{"formula": "rhombohedral LaAlO3", "sg": "R-3c", "case": "interstitial Fe", "xc": "DFT-r2SCAN", "remark": "a lower state may be missing", "local magnetic moment on the Fe atom in charge state +1, within its PAW sphere [Bohr magnetons]": 1.00}